First-principles data

DFT-HSE06 gives a C dopant on an O site next to a Sc dopant on a Hf site in HfO₂ (space group Pca2₁) (charge 0, spin 1/2, on the O site with 3 Hf at a mean 2.10 Å, about C1 symmetry, nucleus: Sc with 6 O at 2.05 to 2.31 Å and 1 C at 2.21 Å, part of the defect, 2.21 Å from the atom with the most spin) (remark: transition-metal guests' couplings missed their lab check; this charge is never the stable one; the electron may be partly the host's own) a ⁴⁵Sc hyperfine tensor eigenvalue closest to zero of -2.88 MHz, a ⁴⁵Sc A-tensor principal component of intermediate magnitude of -4.97 MHz, an eigenvalue of the hyperfine matrix A(⁴⁵Sc) with the largest absolute value of 9.80 MHz and a ⁴⁵Sc hyperfine A_iso (core-polarization term) of -2.42 MHz.